First-principles data

LiAlS2 (P3m1) / PBEsol / lattice parameter along the a axis 3.766 Å / unit-cell parameter c 6.417 Å
spinel nickel germanate, neutral interstitial H atom (H_i), 28-atom cell / r2SCAN+rVV10 / total spin moment per cell 15.04 Bohr magnetons / highest spin magnetic moment among all atomic sites 1.620 Bohr magnetons